Computed values

r2SCAN+U+rVV10 predicts that CrBrCl2 (C2/m) has a formation energy per atom of -1.28 eV per atom.
DFT (r2SCAN) predicts that La2Ni4Zn5 (#69) has a formation energy per atom of -0.32 eV per atom.
DFT (r2SCAN) predicts that Pt3Cd (#65) has a formation energy per atom of -0.24 eV per atom.
r2SCAN+rVV10 gives Cd3In2Te6 (C2) a formation energy per atom of -0.48 eV per atom.
DFT (r2SCAN) predicts that SrMg2Rh (#63) has a formation energy per atom of -0.33 eV per atom.
DFT (r2SCAN) gives ordered LaMg1.5Zn1.5 (#160) a formation energy per atom of -0.28 eV per atom.
r2SCAN+rVV10 predicts that C6H14N4S2 (#2) has a formation energy per atom of -0.13 eV per atom.
r2SCAN+U predicts that Ba3MnSn2O9 (#164) has a formation energy per atom of -2.50 eV per atom.
r2SCAN+rVV10 gives C17H15N5O2 (P1) a formation energy per atom of -0.07 eV per atom.
r2SCAN+rVV10 gives InHCl4 (#15) a formation energy per atom of -1.13 eV per atom.
DFT (r2SCAN) predicts that SrAgAl2 (#160) has a formation energy per atom of -0.24 eV per atom.
DFT (r2SCAN) gives Y4Ni3Al (#25) a formation energy per atom of -0.36 eV per atom.